Computed values

[HSEsol] In2SbAs in P-4m2: volume = 30.7 Å³ per atom
[HSE06] monoclinic AgZnGaTe3 in Cm: volume = 30.3 Å³ per atom
[r2SCAN] orthorhombic niobia in Pmmn: net moment = 0.00 μB per atom
[r2SCAN] tetragonal Hf2CoIn in P4/mmm: bulk modulus = 118 GPa
[r2SCAN] ThTiO4 in I41/amd, (100) surface: surface energy = 0.77 J/m²
[r2SCAN] mawsonite (Cu6Fe2SnS8): net moment = 0.00 μB per atom
[r2SCAN] Mg3HfPt4 in Pmma: ratio of the second-greatest to the greatest of the three principal plasma energies = 0.97, share of sunlight that a flat surface absorbs = 35 %, transmittance of daylight through a film 10 nm thick = 24 %, plasmonic quality −ε1/ε2 at 633 nm = 0.41, reflectance at 633 nm = 63 %, contrast of the reflectance between polarisations at 633 nm = 13 points
[r2SCAN's bands fitted to HSE06's (with spin-orbit coupling)] trirutile magnesium antimonate: band gap of the bands used, in HSE06 with spin-orbit coupling = 3.31 eV
[HSE06] NaAcS2 in I41/amd: net moment = 0.00 μB per atom
[r2SCAN] Co2V2O7 in P21/c: largest atomic moment = 2.50 μB, magnetisation = 0.00 T, lead of parallel spins over the best other order = -6 meV per magnetic atom
[r2SCAN] orthorhombic Cu3Se2S in Cmcm, (110) facet: work function = 5.28 eV
[phonons alone in r2SCAN, at 300 K] orthorhombic Sc2SiSe in Cmcm: mean free path of electrons at 300 K in r2SCAN, with any correction for spin-orbit coupling = 6.9 nm, phonon-limited resistivity at 300 K = 33.39 μΩ cm
[r2SCAN] orthorhombic HfVO4 in Cmmm: calculated band gap = 0.42 eV
[r2SCAN] monoclinic HfZr2C2 in C2/c, (11-1) facet: surface energy = 2.13 J/m²
[PBEsol] rhombohedral Pd4Au3 in R-3m: net moment = 0.00 μB per atom
[r2SCAN] cubic Ba6ZrS8 in Fm-3m: energy of formation = -2.30 eV per atom
[r2SCAN+rVV10] monoclinic niobium(IV) oxide in P21/c, (001) facet: surface energy = 1.47 J/m²
[r2SCAN+U] rhombohedral Ni2FeSbO6 in R3: lowest optical vibration at Γ = 169 cm⁻¹
[r2SCAN+rVV10] monoclinic Pt7Cu5 in C2/m: bulk modulus = 238 GPa
[r2SCAN+rVV10] cubic Ti2ReHg in Fm-3m: volume = 16.3 Å³ per atom
[HSE06+D3] cinnabar-type cadmium(II) telluride: energy of formation = -0.41 eV per atom [lab value: CdTe (F-43m): formation enthalpy = -92 kJ/mol (298 K)]
[r2SCAN] YScO3 in P63cm: net moment = 0.00 μB per atom
[r2SCAN] orthorhombic SrPbGeO4 in P212121, (120) facet: surface energy = 0.68 J/m²
[HSE06] tetragonal Er2TeO6 in P42/mnm (remark: 4f levels left out): calculated band gap = 4.69 eV